DFT results

Task: estimate the mBJ result for K3CO3F (R-3c, #167) (+2% biaxial strain parallel to (10-10)).
Answer: calculated band-gap energy 7.66 eV

Task: estimate the DFT-PBEsol result for Si7C3 (Imm2) (at 8 GPa).
Answer: mean atomic volume 13.4 Å³/atom

Q: What does DFT-PBE give for the Ba-Tl-Cd-Sn compound Ba4TlCdSn2 (R-3m, #166) (remark: without LO-TO splitting)?
A: The highest-frequency Γ mode without LO–TO splitting is 89 cm-1.

Task: estimate the mBJ result for Li2Co3NbO8 (lithium cobalt niobium oxide) (R-3m, #166).
Answer: calculated band-gap energy 3.11 eV

Task: estimate the SevenNet-l3i5 (machine-learned potential) result for TiWN2 (titanium tungsten nitride) (Pmm2, #25).
Answer: mean atomic volume 10.3 Å³/atom

Q: What does DFT-PBE give for Zn5S2SeTe2 (I-4m2)?
A: The lowest optical phonon frequency at Γ (imaginary shown as negative) is 39.87 cm-1.

Task: estimate the SevenNet-l3i5 (machine-learned potential) result for Ba3SrTa2O9 (P-3m1) (-1% biaxial strain in the (11-20) plane).
Answer: strain energy 1.640 meV atom⁻¹ and mean in-plane stress σ∥ (positive = tensile) -1.667 GPa

Q: What does PET-OMat-S (machine-learned potential) give for Co4HfTiSi4 (cobalt hafnium titanium silicide) (Cmmm, #65)?
A: The bulk elastic modulus is 180 GPa.

Task: estimate the DFT-PBEsol result for vacancy-ordered double perovskite Cs2SnCl6 (+0.75% biaxial strain parallel to (001)).
Answer: strain energy 0.162 meV atom⁻¹ and mean in-plane stress σ∥ (positive = tensile) 0.119 GPa

Task: estimate the DFT-PBEsol result for WSiC2 (P6_3mc, #186).
Answer: ΔHf 0.31 eV atom⁻¹

Task: estimate the DFT-PBE result for AuLi5Cl6 (gold lithium chloride) (R3, #146).
Answer: calculated band-gap energy 2.67 eV

Task: estimate the DFT-PBEsol result for MoHf2C3 (molybdenum hafnium carbide) (P6_3mc, #186).
Answer: total magnetic moment per atom 0.04 μB/atom